Computed values

| formula | symmetry | method | result |
|---|---|---|---|
| rhombohedral TlBaSBr | #160 | r2SCAN+rVV10 shifted to the HSE06 gap | refractive index at long wavelengths 2.16; electronic permittivity 4.67; refractive index at 589 nm 2.27; birefringence at long wavelengths 0.017; birefringence at 589 nm 0.024; Abbe number 14 |
| tetragonal ScW2Al4 | #139 | r2SCAN | nearest neighbours (Al–Al) 2.59 Å; nearest neighbours (W–W) 2.64 Å; nearest neighbours (Sc–Al) 2.84 Å |